{"compound": "Cu2Ag3Zn4 intermetallic", "space_group": "C2/m", "method": "DFT (r2SCAN)", "bare plasma frequency ω_pl [eV]": 7.51, "rms band velocity at the Fermi level [×10⁵ m/s]": 11.7, "ρλ [×10⁻¹⁶ Ω m²]": 10.6, "lowest plasma frequency ω_p [eV]": 6.65, "ħω_p (max) [eV]": 8.00, "ρλ along the most favorable axis [×10⁻¹⁶ Ω m²]": 9.62}
{"compound": "RhPt2Ga8 intermetallic", "space_group": "C2/m", "method": "DFT (r2SCAN)", "G-modulus [GPa]": 39.3, "Young modulus [GPa]": 105, "ν": 0.33, "calculated density [g cm⁻³]": 9.70, "bulk modulus of elasticity [GPa]": 97.1, "universal elastic anisotropy index": 3.0}
{"compound": "CrFe6Al5 intermetallic", "space_group": "Cmmm", "method": "DFT (r2SCAN)", "elastic modulus c44 [GPa]": 121, "elastic modulus c55 [GPa]": 109, "elastic modulus c66 [GPa]": 23.7}
{"compound": "Y7Ni5In6Ge3 (yttrium nickel indium germanide)", "space_group": "P-6", "method": "DFT (r2SCAN)", "principal EFG component V_zz at the Ge site [×10²¹ V/m²]": 10.7, "η of the EFG at Ge": 0.14, "Ge quadrupolar coupling constant C_Q (absolute value) [MHz]": 50.6, "highest Ge NQR frequency [MHz]": 8.43}
{"compound": "CaRhGa5 intermetallic", "space_group": "P4/mmm", "method": "DFT (r2SCAN)", "calculated energy band gap [eV]": 0.00}
{"compound": "Sr2MnNi3Ge4 (strontium manganese nickel germanide)", "space_group": "P-4m2", "method": "DFT (r2SCAN)", "Ni–Ge nearest-neighbor distance [Å]": 2.41, "Mn–Ge nearest-neighbor distance [Å]": 2.50, "Sr–Ge nearest-neighbor distance [Å]": 3.22}
{"compound": "Hf2Ru6C", "space_group": "Fm-3m", "method": "DFT (r2SCAN)", "remark": "metallic, and in good metals electrons carry most of the heat", "electronic thermal conductivity from the Wiedemann–Franz law at room temperature [W/m-K]": 38, "B/G": 2.17, "longitudinal wave velocity [km s⁻¹]": 5.82, "shear sound velocity [km s⁻¹]": 3.11, "average acoustic velocity [km s⁻¹]": 3.48, "Debye temperature θ_D [K]": 429, "minimum lattice thermal conductivity [W/m-K]": 1.2}
{"compound": "La2PdGa10 intermetallic", "space_group": "I4/mmm", "method": "DFT (r2SCAN)", "ratio of absorption cross-section to particle volume for a small sphere suspended in water at wavelengths of 400 to 700 nm [μm²/μm³]": 11, "ratio of absorption cross-section to particle volume for a small sphere suspended in water at wavelengths of 700 to 1350 nm [μm²/μm³]": 3.8}
{"compound": "Mg5PdAg2 intermetallic", "space_group": "Pbam", "method": "DFT (r2SCAN)", "free-carrier plasma energy without interband screening [eV]": 6.97, "minimum Drude plasma frequency over polarization directions [eV]": 6.75, "lowest-energy plasmon [eV]": 9.42, "localized surface plasmon resonance quality factor −ε_1/ε_2 at 633 nm": 1.7, "solar absorptance α_s (opaque) [%]": 19, "T_vis of a 10 nm film [%]": 30}
{"compound": "Sc2Mg2Pd intermetallic", "space_group": "I4/mmm", "method": "DFT (r2SCAN)", "K_0 [GPa]": 62}
{"compound": "LaAuInGa2 intermetallic", "space_group": "Imm2", "method": "DFT (r2SCAN)", "bare plasma frequency ω_pl [eV]": 3.97, "rms band velocity at the Fermi level [×10⁵ m/s]": 7.24, "ρλ [×10⁻¹⁶ Ω m²]": 24.0, "lowest plasma frequency ω_p [eV]": 3.32, "ħω_p (max) [eV]": 4.38, "ρλ along the most favorable axis [×10⁻¹⁶ Ω m²]": 21.5}
{"compound": "FeRh2Cu2 intermetallic", "space_group": "R-3m", "method": "DFT (r2SCAN)", "⟨q_Bader⟩(Fe) [e]": 0.66, "⟨q_Bader⟩(Rh) [e]": -0.41, "⟨q_Bader⟩(Cu) [e]": 0.07}
{"compound": "Mg2Co2P (magnesium cobalt phosphide)", "space_group": "P4/mbm", "method": "DFT (r2SCAN)", "bare plasma frequency ω_pl [eV]": 2.16, "rms band velocity at the Fermi level [×10⁵ m/s]": 3.29, "ρλ [×10⁻¹⁶ Ω m²]": 37.7, "lowest plasma frequency ω_p [eV]": 2.02, "ħω_p (max) [eV]": 2.23, "ρλ along the most favorable axis [×10⁻¹⁶ Ω m²]": 33.8}
{"compound": "Sc3NiAl3Sn2", "space_group": "P-62m", "method": "DFT (r2SCAN)", "interband ε_2 at 3 eV": 18, "interband ε_2 at 5 eV": 9.5}
{"compound": "Au2S", "space_group": "Cmcm", "method": "DFT (r2SCAN)", "VB1–VB2 splitting [eV]": 0.69}
{"compound": "LaIr2GaGe (lanthanum iridium gallium germanide)", "space_group": "P4/nmm", "method": "DFT (r2SCAN)", "⟨q_Bader⟩(La) [e]": 1.65, "⟨q_Bader⟩(Ir) [e]": -1.17, "⟨q_Bader⟩(Ga) [e]": 0.43, "⟨q_Bader⟩(Ge) [e]": 0.26}
{"compound": "Cu2Cr3TaS8 (copper chromium tantalum sulfide)", "space_group": "Pmna", "method": "DFT (r2SCAN)", "magnetization M [Bohr magnetons per atom]": 0.00}
{"compound": "Na2WTe4O12", "space_group": "C2/c", "method": "DFT (r2SCAN)", "cell volume per atom [A^3/atom]": 14.4}
{"compound": "La2Cu3Zn5 intermetallic", "space_group": "Ibam", "method": "DFT (r2SCAN)", "D(E_F) [per eV per atom]": 0.51}
{"compound": "Ac2AlN3 (actinium aluminum nitride)", "space_group": "Cmce", "method": "DFT (r2SCAN)", "average Bader volume per Al atom [Å3]": 3.8, "average Bader volume per Ac atom [Å3]": 22.6, "average Bader volume per N atom [Å3]": 17.6}
{"compound": "Mn2WAl intermetallic", "space_group": "Fm-3m", "method": "DFT (r2SCAN)", "site-projected magnetic moment of Mn [μ_B]": 3.23, "site-projected magnetic moment of W [μ_B]": -0.94, "site-projected magnetic moment of Al [μ_B]": -0.05}
{"compound": "LaCm3(PO4)4", "space_group": "Cm", "method": "DFT (r2SCAN)", "P–O nearest-neighbor distance [Å]": 1.54, "d_NN(Cm–O) [Å]": 2.39, "La–O nearest-neighbor distance [Å]": 2.43}
{"compound": "Rb3LiCe2Se6 (rubidium lithium cerium selenide)", "space_group": "C2/m", "method": "r2SCAN+rVV10", "principal EFG component V_zz at the Li site [×10²¹ V/m²]": 0.028, "η of the EFG at Li": 0.37, "Li quadrupolar coupling constant C_Q (absolute value) [MHz]": 0.027, "highest Li NQR frequency [MHz]": 0.014, "principal EFG component V_zz at the Ce site [×10²¹ V/m²]": 4.98, "η of the EFG at Ce": 0.08}
{"compound": "MgAl2Te4 (magnesium aluminum telluride)", "space_group": "I-42m", "method": "r2SCAN+rVV10", "Al quadrupolar coupling constant C_Q (absolute value) [MHz]": 0.326, "highest Al NQR frequency [MHz]": 0.098, "principal EFG component V_zz at the Te site [×10²¹ V/m²]": -29.0, "η of the EFG at Te": 0.66}